Simulation summary

HgZnS2 [P63mc] by PET-OMat-S (machine-learned potential) -> E$_{form}$ -0.43 eV per atom
cubic NaAg$_{3}$Li$_{4}$Se$_{4}$ [P$\bar{4}$3m] by DFT (PBE) -> E$_{form}$ -0.77 eV per atom
monoclinic Cd$_{2}$AsP$_{3}$ [C2] by DFT (r2SCAN) -> E$_{form}$ -0.16 eV per atom
orthorhombic Nb$_{8}$CN$_{5}$ [C222] by DFT (PBEsol) (remark: doubtful: it includes the strain energy of another functional's geometry) -> E$_{form}$ -1.10 eV per atom
tetragonal Y$_{4}$P$_{2}$Se$_{2}$S [P$\bar{4}$2m] by DFT (r2SCAN) (remark: doubtful: it includes the strain energy of another functional's geometry) -> E$_{form}$ -1.49 eV per atom
orthorhombic Pb$_{4}$Sn$_{2}$Sb$_{2}$O$_{13}$ [Imm2] by SevenNet-l3i5 (machine-learned potential) -> E$_{form}$ -1.45 eV per atom
cubic CsKAgBiI$_{6}$ [F$\bar{4}$3m] by PET-OMAD-S (machine-learned potential) -> E$_{form}$ -0.95 eV per atom
Zr4Co4Bi3Sb [P-43m] by PET-OMat-S (machine-learned potential) -> E$_{form}$ -0.50 eV per atom
monoclinic Zr$_{2}$GeSi$_{3}$N$_{8}$ [C2/m] by MACE-MPA-0 (machine-learned potential) -> E$_{form}$ -0.69 eV per atom
orthorhombic In$_{2}$NAs [Pmn2$_{1}$] by DFT (PBE) -> E$_{form}$ 0.10 eV per atom
SnGe2Te3 [Cm] by DFT (LDA) (remark: doubtful: it includes the strain energy of another functional's geometry) -> E$_{form}$ -0.13 eV per atom
orthorhombic Cs$_{2}$Te$_{3}$ [Cmc2$_{1}$] by revPBE (remark: doubtful: it includes the strain energy of another functional's geometry) -> E$_{form}$ -0.76 eV per atom
Sb4S3Te3 [Cm], sheet, 1 layer by DFT (r2SCAN) (remark: doubtful: it includes the strain energy of another functional's geometry) -> E$_{form}$ -0.12 eV per atom
PtNiGe2 [Pmc21] by DFT (PBE) (remark: doubtful: it includes the strain energy of another functional's geometry) -> E$_{form}$ -0.37 eV per atom
orthorhombic In$_{2}$AlGaP$_{2}$As$_{2}$ [Fmm2] by DFT (r2SCAN) -> E$_{form}$ -0.46 eV per atom
monoclinic HfZr$_{2}$TiO$_{8}$ [Pm] by DFT (PBE) (remark: doubtful: it includes the strain energy of another functional's geometry) -> E$_{form}$ -3.25 eV per atom
orthorhombic LaNi$_{2}$Pt$_{3}$ [Cmmm] by SevenNet-l3i5 (machine-learned potential) -> E$_{form}$ -0.63 eV per atom
Pt$_{4}$SeS$_{5}$Te$_{2}$, sheet by PBE+D3(BJ) -> E$_{form}$ -0.28 eV per atom
HfZr2W3N6 [P-6] by PET-OMat-S (machine-learned potential) -> E$_{form}$ -1.07 eV per atom
hexagonal Pd$_{3}$Hg [P6$_{3}$/mmc] by DFT (LDA) -> E$_{form}$ -0.16 eV per atom
monoclinic In$_{5}$GaSe$_{6}$ [Cm] by PET-OMAD-S+D3(BJ) (machine-learned potential) -> E$_{form}$ -0.43 eV per atom
orthorhombic Nb$_{3}$AlCN$_{3}$ [Pmm2] by LAK (remark: doubtful: it includes the strain energy of another functional's geometry) -> E$_{form}$ -0.87 eV per atom
AlBSb2 [R3m] by DFT (PBEsol) -> E$_{form}$ 0.34 eV per atom
rhombohedral Hf$_{3}$Si$_{3}$N$_{8}$ [R3] by DFT (r2SCAN) (remark: doubtful: it includes the strain energy of another functional's geometry) -> E$_{form}$ -1.32 eV per atom
WNbO4 [Cmmm] by optB88-vdW (remark: doubtful: it includes the strain energy of another functional's geometry) -> E$_{form}$ -2.47 eV per atom
monoclinic LiCa$_{4}$GaAs$_{4}$ [Cm] by PET-OMat-S (machine-learned potential) -> E$_{form}$ -0.99 eV per atom
cubic GaP by DFT (PBE) -> E$_{form}$ -0.41 eV per atom; vs measured: formation enthalpy = -100.2 kJ/mol, or -0.5193 eV/atom (zincblende, 298 K)
CoPdGe2 [Pmn21] by revPBE (remark: doubtful: it includes the strain energy of another functional's geometry) -> E$_{form}$ -0.24 eV per atom
Cs4SnPb3I12 [Im-3m] by optB88-vdW -> E$_{form}$ -1.35 eV per atom
TiAlO₃ [R3c] by DFT (PBEsol) -> E$_{form}$ -2.91 eV per atom
cubic MnS [Fm$\bar{3}$m] by DFT (LDA) (remark: not the ground state) -> E$_{form}$ -0.48 eV per atom; vs measured: MnS (α, Fm-3m): formation enthalpy = -51.2 kcal/mol (298 K)
TiMoSi [Ima2] by DFT (r2SCAN) -> E$_{form}$ -0.58 eV per atom